Compound & System & Theory & Remark & Result \\
\hline
Cl occupying the oxygen site in amorphous 1:2:1 In-Ga-Zn oxide & at an O site originally bonded to Ga at 1.86 Å, In at 2.06 Å, In at 2.16 Å & r²SCAN & a learned potential made the glass; not checked against measurements; one site in one model; may include the glass's own relaxation; the ion has left its site, so it's more like an interstitial near a neutral vacancy & charge-state transition level (+/-) under the CBM -0.34 eV \\
nitrogen substituting for oxygen in amorphous gallium zinc oxide with Ga:Zn = 1:1 & at an O site originally bonded to Ga at 1.80 Å, Zn at 1.85 Å, Zn at 1.96 Å & HISS & a learned potential made the glass; not checked against measurements, and a related check on crystals missed; a single hole may be bound too weakly; one site in one model & charge-state transition level (+/0) under the CBM 2.08 eV; charge-state transition level (0/-) under the CBM 1.26 eV; charge-state transition level (+/0) referenced to the VBM 1.91 eV; charge-state transition level (0/-) referenced to the VBM 2.73 eV \\
nitrogen incorporated in place of oxygen in the amorphous InGaZnO4 network & at an O site originally bonded to Ga at 2.02 Å, In at 2.11 Å, In at 2.16 Å, In at 2.29 Å & HSE06 (relaxed in HSE06) & a learned potential made the glass; not checked against measurements, and a related check on crystals missed; one site in one model & charge-state transition level (0/-) under the CBM 1.19 eV; charge-state transition level (0/-) referenced to the VBM 1.54 eV \\
V_O defect in amorphous In-Ga-Zn oxide, In/Ga/Zn = 2/3/1 & 174-atom sample no. 5 & r²SCAN & a learned potential made the glass; not checked against measurements; the RPA puts such levels lower in energy & depth of the thermodynamic transition level ε(+2/0) below the CBM, using the most stable site for each charge -0.49 eV \\